First-principles data

When an N vacancy near the interface of Si3N4 on the polar faces of Al0.25Ga0.75N (5.8 Å into the Al0.25Ga0.75N from interface 2, the N face, (000-1), of Al0.25Ga0.75N against Si3N4, at a site bonded to 2 Al + 2 Ga) is calculated with HSE06 (remark: one site in one model; shallow levels aren't counted), the stable charge with the Fermi level at the VBM of Al0.25Ga0.75N is 3 e and the stable charge with the Fermi level at the CBM of Al0.25Ga0.75N is 0.00 e.